Compound; Symmetry; Method; Incompressibility [GPa]
barium titanium selenide (BaTiSe3); P4mm; GGA-PBEsol; 62
calcium hafnium zirconium oxide Ca2Hf2ZrO8; C2/m; MACE-MPA-0 (machine-learned potential); 114